First-principles data

[PBEsol on HSE06 geometries] bixbyite In2O3 (Ia-3), Al on In's site next to Ga on In's site, charge +1, spin 1/2, on the In site with 6 O at a mean 2.18 Å and the In site with 6 O at a mean 2.19 Å, about C1 symmetry, nucleus: O with 1 Al at 1.96 Å and 2 In at 2.22 to 2.35 Å, with the most spin: isotropic ¹⁷O hyperfine coupling a = -24.9 MHz, axial ¹⁷O hyperfine coupling b (A∥ = a + 2b) = -86.2 MHz, quadrupole coupling eQVzz/h of ¹⁷O = -7.88 MHz, net spin on the atom (in its Voronoi cell) = 0.579 electrons
[rev-vdW-DF2] Ta(CH3)3Cl2* scission to Ta(CH3)3Cl* + Cl* on Al-terminated Al3Ta (110) precovered by 7.2 Cl nm⁻², 1.4 nm² cell (remark: this method missed its lab check on clean surfaces' barriers; the layer has a lower arrangement that the search missed; the barrier may be far too high, as the path may not begin at the reactant's lowest pose; the surface itself rearranges; counts from the reactant's rearranged layer; may include a further rebuilding of the surface; only an estimate, as no saddle converged; it binds differently on the clean surface): energy of the transition state less that on the clean surface, both relative to the gas = 1.28 eV
[r2SCAN] zinc-blende SiGe (F-43m), B on Si's site next to interstitial O, an ordered alloy, charge -1, C1 but nearly Cs symmetry, local vibrational mode: the 5th highest of 6, mainly a stretch of Ge-O (remark: the structure may be metastable in r2SCAN): harmonic wavenumber = 480 cm-1, harmonic wavenumber (¹⁸O in place of ¹⁶O at the defect's O) = 473 cm-1, harmonic wavenumber (³⁰Si in place of ²⁸Si at a Si 1.60 Å from the defect's O) = 472 cm-1
[PBEsol] Mo3Al (Pm-3n), randomly placed interstitial O atoms, 12.0 per 100 lattice sites: root-mean-square displacement of the atoms from their lattice sites = 0.21 Å, largest principal strain against the perfect crystal at equal volume (in any cell, uncertain by up to 2 points) = 0.8 %, mean number of Al neighbors of an interstitial = 1, mean number of Mo neighbors of an interstitial = 3.5
[HSE06 ΔSCF on r²SCAN+rVV10 geometries] dried amorphous SiO2 surface with strained, exposed Si and a free OH density of 1.4 nm⁻², C atom (in C5H9O2; bonded to 3 H and C; one of 3 alike) of reacted tBuCOOH (split into C5H9O2 (on Si) and H (on O)), coverage 0.69 per nm² (remark: not checked against measurements; one small patch, and a learned potential made the glass; the surface is metastable, as it has a lower form; other products may be lower): core-level C 1s binding-energy shift (relative to C bonded to 3 H and C in gaseous tBuCOOH, a mean over 3 such atoms) = 0.11 eV
[PBEsol on r²SCAN geometries] orthorhombic Hf0.5Zr0.5O2 between TiN(111) electrodes, F on O's site (1.1 Å outside the electrode's outer plane that the polarization points towards; nearest its centre are F at 0.0 Å, Zr at 2.2 Å and Ti at 2.2 Å) in a stack (remark: atoms' shifts narrowly missed their lab check; one small model of the interface; includes a wider rearrangement of the stack; atoms move off their sites; the stack's own moments are left out): initial-state O 1s binding-energy shift caused by the defect (one atom 3.1 Å from the defect's centre) = 0.08 eV, initial-state Zr 3d binding-energy shift caused by the defect (one atom 3.3 Å from the defect's centre) = -0.35 eV, initial-state O 1s binding-energy shift caused by the defect (one atom 3.4 Å from the defect's centre) = -0.02 eV, initial-state Ti 2p binding-energy shift caused by the defect (one atom 3.5 Å from the defect's centre) = -0.19 eV
[r2SCAN] amorphous Ga-Zn oxide (Ga:Zn = 1:1), O atom (bonded to 2 Ga and 1 Zn; 3.71 Å from the defect) at interstitial H (charge -1; as a hydroxyl; nearest metals Zn at 2.2 Å, Zn at 2.3 Å, Ga at 2.4 Å, Ga at 2.5 Å and Zn at 2.6 Å) (remark: such values missed their lab check; a learned potential made the glass; metals trap two of the electrons; includes a lasting rearrangement of the glass): quadrupole coupling C_Q of ¹⁷O = 6.19 MHz, field-gradient asymmetry η = 0.40
[RPBE//rev-vdW-DF2] reaction Rh(C2H4)2(Cp)* → Rh(cyclo[CCHCHCHCH])(C2H4)2* + H* on Rh(211) precovered with 7.3 CO per nm², 1.78 nm² cell: energy of the transition state relative to the gas-phase reactant = 3.20 eV
[optB88-vdW//rev-vdW-DF2] SiH2Cl adsorbed on Ni-terminated δ-Ni2Si(100) (axes b < a < c) precovered with 22.9 Ni per nm², 1.05 nm² cell (remark: the same calculation in rev-vdW-DF2 missed its lab check on clean surfaces): formation energy (against SiH4(g), HCl(g) and H2(g)) = -3.09 eV, change in adsorption energy from the clean surface (positive if weaker) = -0.58 eV
[r2SCAN] Al7 B1 N8 (Cm), bismuth substitutional on boron, an ordered alloy: unpaired electrons (charge +2) = 0.0, unpaired electrons (charge +1) = 1, unpaired electrons (charge 0) = 0.0, unpaired electrons (charge -2) = 0.0, local moment on the Bi atom (charge +1, in its PAW sphere) = 0.06 μB
[rev-vdW-DF2] step CH3CH(CH3)OH* → CH3C(CH3)OH* + H* on hfac-precovered Ru(0001) (1.3 hfac/nm²), 1.59 nm² cell, hfac: hexafluoroacetylacetonate (remark: this method missed its lab check on clean surfaces' barriers): activation barrier from the adsorbed reactant = 0.92 eV
[PBEsol] layered hexagonal (held flat) ZnO with Li on 8.33% of the cation sites and Al on 8.33% of the cation sites, stress-free, one quasi-random Zn40Li4Al4O48 cell (remark: not checked against measurements): energy relative to the wurtzite phase = 76.6 meV per formula unit
[rev-vdW-DF2//r²SCAN+rVV10] hexagonal 4H-SiC(11-20), initially bare, with F adsorbed at 7.5 per nm², removal of one surface atom as SiF(g), 1.07 nm² cell (remark: not checked against measurements; an upper bound): removal energy (at the easiest site found, with any ligands taken from the surface) = 3.97 eV
[PBEsol on HSE06 geometries] diamond-cubic Ge (Fd-3m), B on Ge's site next to S on Ge's site, at the measured lattice, charge 0, spin 1/2, about Cs symmetry, nucleus: Ge with 4 Ge at 2.45 Å, 6.12 Å from the atom with the most spin, mean of 2 alike: net spin on the atom (in its Voronoi cell) = 0.017 electrons
[r²SCAN+rVV10] OH-covered monoclinic HfO2(-111) (2.3 terminal OH nm⁻², 2.3 bridging OH nm⁻²), band of the Hf-O stretch of O bonded to three Hf and Si (one mode per cell) at the reacting site after the step O-H* + SiCl4 → O-SiCl3* + HCl, 1.3 nm² cell (remark: the product may have lower forms): mean length of the stretching bonds = 2.312 Å, Cartesian force constant between the bond's two atoms (along the bond) = 0.0 eV/Å²
[r²SCAN+rVV10 with HSE06 band edges] 2H-MoSe2, bismuth substitutional on selenium, in the growth that favours it most, with chemical potentials relative to the elements of 0 eV for Bi and -1.13 eV for Se (remark: not checked against measurements): formation energy with Fermi level at valence band top (charge 0) = 1.24 eV, formation energy with Fermi level at valence band top (charge -1) = 1.55 eV, formation energy with Fermi level in mid gap = 0.85 eV
[TASK on r²SCAN geometries] tellurium-doped GaAlAs2 (P-4m2) with [Te_As] = 1.4×10²¹ cm⁻³ (6.25% of that sublattice), ordered alloy, periodic array of neutral dopants, at the undoped r2SCAN lattice, no spin-orbit coupling (remark: the same calculation in HSE06 missed its lab check; the sampled k-points may miss some valleys): optical effective mass (undoped host with as many electrons in jellium) = 0.377 m_e, unscreened plasma energy (undoped host with as many electrons in jellium) = 2.24 eV
[r2SCAN] N1 Ta1 (P-6m2), Pd_i migration: Bader charge of Pd (at the transition state) = -0.33 e, magnetic moment of Pd (at the transition state) = 0 μB, relaxation volume (at the transition state) = 28.3 Å³, shortest Pd-N distance (at the transition state) = 1.94 Å, shortest Pd-Ta distance (at the transition state) = 2.30 Å
[harmonic transition-state theory on RPBE//rev-vdW-DF2] reaction Ru(tmm)(CO)3* → Ru(CO)3* + tmm* on Al/Ru-terminated RuAl(110), tmm: trimethylenemethane (remark: a pose with a barely broken bond is lower; DFT didn't follow the whole path): log10 of the forward rate constant in s⁻¹ (200 °C) = 9.8, log10 of the forward rate constant in s⁻¹ (300 °C) = 10.3, log10 of the forward rate constant in s⁻¹ (400 °C) = 10.7
[HSE06 on r²SCAN geometries] amorphous 1:4:1 indium-gallium-zinc oxide, O atom (neighbours Ga at 1.87 Å (which has 5 O), Ga at 1.90 Å (4 O), Ga at 1.90 Å (3 O); 2.95 Å from the defect) at an O vacancy with one H 2.3 Å away (charge 0; as H on metal; the missing O was bonded to 1 In and 2 Ga; the metals nearest to the vacant site are Ga at 1.7 Å, Ga at 2.0 Å, In at 2.2 Å, Zn at 3.1 Å and Ga at 3.2 Å) (remark: a learned potential made the glass; this form is never the stable one in HSE06): net s spin on the atom (in its PAW sphere) = 0.008 electrons, net p spin on the atom (in its PAW sphere) = 0.041 electrons
[DD-PBE0 on HSE06 geometries] wurtzite AlN, germanium substitutional on aluminum paired with a titanium substitutional on aluminum, charge +1, spin 1/2, about Cs symmetry, nucleus: Al with 4 N at 1.88 to 1.91 Å, 3.02 Å from the atom with the most spin: quadrupole coupling eQVzz/h of ²⁷Al = -2.23 MHz, net spin on the atom (in its Voronoi cell) = 0.005 electrons
[PBE0-D3(BJ)/SMD//B3LYP-D4] hydrolysis of the silicon-oxygen (Si-O) bond of the SiO2 model cluster SiF3-OSiH3 in water, promoted by ethanoic acid, 3 further explicit waters, etchant at 1 mol/L, associative path (remark: this method missed its lab check; the change with temperature is unreliable): log10 of the Eyring rate per bond in s⁻¹ (80 °C, 1 mol/L of etchant) = 6.3
[PBEsol ΔSCF on HSE06 geometries] amorphous HfO2 film on amorphous In3GaZn2O8, O atom (bonded to 1 Ga at 1.84 Å and 2 Hf at 2.07 to 2.25 Å; 2.6 Å from the defect's centre; 0.7 Å into the amorphous HfO2 from the interface) at an O vacancy (charge +2; 0.5 Å into the amorphous In3GaZn2O8 from the interface) in a stack (remark: atoms' shifts narrowly missed their lab check; one small model of the interface; includes a wider rearrangement of the stack): core-level O 1s binding-energy shift (relative to the mean line inside the amorphous HfO2 without the defect) = 0.71 eV, initial-state part of the O 1s shift (relative to the mean line inside the amorphous HfO2 without the defect) = 0.68 eV, final-state (screening) part of the O 1s shift (relative to the mean line inside the amorphous HfO2 without the defect) = 0.03 eV
[transition-state theory on r²SCAN+rVV10] Sb/Os(0001) (single adatom) (remark: this method missed its lab check on barriers): rate per path of hopping in the easiest direction (25 °C) = 2.3e+08 s⁻¹, rate per path of hopping in the easiest direction (100 °C) = 1.4e+09 s⁻¹, rate per path of hopping in the easiest direction (250 °C) = 1.1e+10 s⁻¹, rate per path of hopping in the easiest direction (400 °C) = 3.5e+10 s⁻¹